Within HISS, Cu<sub>2</sub>Co (Cmcm, No. 63) is found to have a calculated bandgap of 0.00 eV.
BaSrMg2Co2Ga4 (P4/mmm) (2 + 2 superlattice) was studied in HSE06 (remark: doubtful: it includes the strain energy of another functional's geometry), where its E<sub>f</sub> equals -0.16 eV per atom.
FeMnB (P4/nbm, No. 125) (m/n superlattice, m = 2, n = 2) was studied in PBEsol, where its E<sub>f</sub> equals -0.42 eV per atom.
Within MACE-MPA-0 (machine-learned potential), MgPb2SnS4 (C2/m) is found to have an elastic Debye temperature θ<sub>D</sub> of 231.2 K.